{"formula": "CoPdNi4", "sg": "Cmmm", "xc": "BLYP", "remark": "doubtful: it includes the strain energy of another functional's geometry", "formation energy from the elements [eV/atom]": 0.08}
{"formula": "In3Ga2Sb5", "sg": "I-4m2", "xc": "GGA-PBEsol", "elastic stiffness constant C44 [GPa]": 29.89, "νH": 0.282, "empirically predicted hardness HV [GPa]": 3.509, "longitudinal wave speed cL in a polycrystal [km/s]": 3.683, "S-wave velocity of the polycrystalline material [km/s]": 2.029, "Debye characteristic temperature from elastic data [K]": 211.7}
{"formula": "GeSi2C2Sn", "sg": "P3m1", "case": "+3.6% shear strain between [1-100] and [11-20]", "xc": "r2SCAN meta-GGA", "EPC constant λ": 0.320, "300 K electron mean free path [nm]": 9.662}
{"formula": "Cu3Au-type MnPt3", "case": "+2% biaxial strain in the (111) plane", "xc": "r2SCAN meta-GGA", "electronic DOS in a window of about ±0.2 eV centered on the Fermi energy [states/eV per atom]": 0.731, "avg. Fermi velocity vF [10⁵ m/s]": 4.607, "spin polarisation of the electronic states near the Fermi level [%]": 16.82, "maximum local spin moment [μ_B]": 4.168, "elastic strain energy [meV/atom]": 14.46, "⟨σ∥⟩ (tension positive) [GPa]": 7.260, "expt.": "unstrained MnPt3 (Cu3Au type, Pm-3m): ordered moment = 3.64 μB (for Mn)"}
{"formula": "ordered Na0.5Li0.5BeSb", "sg": "No. 164", "xc": "TASK", "harmonic mean of the directional hole effective masses [m_e]": 0.308}
{"formula": "RbScS2", "sg": "No. 194", "xc": "r2SCAN meta-GGA", "density [g cm⁻³]": 3.314, "mean nearest-neighbour distance [Å]": 2.786, "a [Å]": 3.851, "unit-cell parameter c [Å]": 15.18, "mean distance between the rubidium site and the 6 closest atoms [Å]": 3.271}
{"formula": "ordered BeZn0.5Hg0.5S2", "sg": "No. 111", "case": "+1% biaxial strain in the (001) plane", "xc": "HSE06 hybrid DFT", "computed minimum direct band gap [eV]": 2.985, "elastic strain energy [meV/atom]": 1.209, "⟨σ∥⟩ (tension positive) [GPa]": 1.053}
{"formula": "Pt5Pb", "sg": "Cmmm", "xc": "PET-OMAD-S (machine-learned potential)", "remark": "without LO-TO splitting", "highest Γ-point phonon frequency [cm⁻¹]": 166}